First-principles data

CH2CC* + O* → CHCC* + OH* on Ru(0001) by RPBE//rev-vdW-DF2 => activation barrier from reactants adsorbed at infinite separation 1.74 eV
reaction Ir(cod)* + O* → Ir(cyclo[CCH2CH2CHCHCH2CH2CH])* + OH* on Ir(111), cod: 1,5-cyclooctadiene by r²SCAN+rVV10//rev-vdW-DF2 (remark: the same calculation in rev-vdW-DF2 missed its lab check) => activation barrier from reactants adsorbed at infinite separation 1.47 eV
bimolecular surface reaction of MoCl4 and BH2 adsorbates to MoCl3 and BH2Cl adsorbates on the (321) face of molybdenum by optB88-vdW//rev-vdW-DF2 (remark: the same calculation in rev-vdW-DF2 missed its lab check; the barrier may be too low, as DFT didn't follow the whole path; a much lower path may exist; only an estimate, as no saddle converged; a reactant or product has no intact minimum) => activation barrier from reactants adsorbed at infinite separation 1.99 eV
the reaction Ru(EtCp)* + H* → Ru* + EtCpH* on Ru/Si-terminated CsCl-type RuSi(110), EtCpH: 1-ethylcyclopentadiene by optB88-vdW//rev-vdW-DF2 (remark: the same calculation in rev-vdW-DF2 missed its lab check; the saddle has no imaginary mode on a rigid slab; close to its periodic image, so may depend on the cell's size; the saddle is only one stage's, and another may be higher; the barrier may be too low, as DFT didn't follow the whole path; DFT didn't follow the whole path) => activation barrier from reactants adsorbed at infinite separation 2.60 eV
Cl abstraction from CuCl* by Al(CH3CH(CH2)CH3)3* to produce Cu* and Al(CH3CH(CH2)CH3)3Cl* on the Al-terminated θ-CuAl2(001) slab by r²SCAN+rVV10//rev-vdW-DF2 (remark: the same calculation in rev-vdW-DF2 missed its lab check; only an estimate, as no saddle converged; further bonds break past the saddle) => activation barrier from reactants adsorbed at infinite separation 0.96 eV
elementary step AlH(CH3)2F* + RhF5* → Rh(CH3)F5* + AlH(CH3)F* on Al/Rh-terminated RhAl(110) by optB88-vdW//rev-vdW-DF2 (remark: the same calculation in rev-vdW-DF2 missed its lab check; a pose with a barely broken bond is lower; only an estimate, as no saddle converged) => activation barrier from reactants adsorbed at infinite separation 1.04 eV
reaction Ta(N(CH3)2)3(NH2)* + H* → Ta(N(CH3)2)2(NH2)* + HN(CH3)2* on N-terminated ε-TaN(10-11) by r²SCAN+rVV10//rev-vdW-DF2 (remark: the same calculation in rev-vdW-DF2 missed its lab check) => activation barrier from reactants adsorbed at infinite separation 2.22 eV
TiCl* + H* → Ti* + HCl* step on the Al-terminated (110) facet of Al3Ti by RPBE//rev-vdW-DF2 (remark: a lower minimum lies just before the saddle; the top lies below the separated reactants or products) => activation barrier from reactants adsorbed at infinite separation 2.11 eV
the reaction PtCl2(CO)2* + SiH3* → PtCl(CO)2* + SiH3Cl* on Si-terminated PtSi(011) (axes b < a < c) by r²SCAN+rVV10//rev-vdW-DF2 (remark: the same calculation in rev-vdW-DF2 missed its lab check; a pose with a barely broken bond is lower; the barrier may be far too high, as the path may not begin at the reactant's lowest pose; further bonds break past the saddle) => activation barrier from reactants adsorbed at infinite separation 0.43 eV
reaction Cu(hfac)(cod)* + O* → Cu(CF3C(O)CC(CF3)O)(cod)* + OH* on Cu(111), cod: 1,5-cyclooctadiene, hfac: hexafluoroacetylacetonate by rev-vdW-DF2 (remark: this method missed its lab check; the barrier may be too low, as DFT didn't follow the whole path) => activation barrier from reactants adsorbed at infinite separation 0.46 eV
the reaction NiCl* + H* → Ni* + HCl* on Ni/Si-terminated NiSi(111) by r²SCAN+rVV10//rev-vdW-DF2 (remark: the same calculation in rev-vdW-DF2 missed its lab check) => activation barrier from reactants adsorbed at infinite separation 2.41 eV
reaction SiCH3* + H* → CH4* + Si* on Si-terminated C49-TiSi2(021) (axes a < c < b) by rev-vdW-DF2 (remark: this method missed its lab check) => activation barrier from reactants adsorbed at infinite separation 2.09 eV